compound  system  functional  remark  ⁶⁷Zn principal hyperfine coupling constant (smallest in magnitude) [MHz]  zinc-67 hyperfine interaction along the principal axis of intermediate coupling strength [MHz]  largest-magnitude principal value of the ⁶⁷Zn hyperfine tensor [MHz]
cubic diamond (C)  point defect Zn(C), charge -1, spin 1/2, about C3v symmetry, nucleus: Zn with 4 C at 1.78 to 1.85 Å, part of the defect, 1.85 Å from the atom with the most spin  HSE06  the isotropic part lacks core polarization  19.3  -64.3  -64.3
zincite (ZnO)  S(O)-V(Zn), charge -1, spin 1/2, about Cs symmetry, nucleus: Zn with 4 O at 1.90 to 2.03 Å, 4.14 Å from the atom with the most spin, mean of 2 alike  HSE06  this charge is never the stable one; the isotropic part lacks core polarization  -3.28  -3.89  -4.55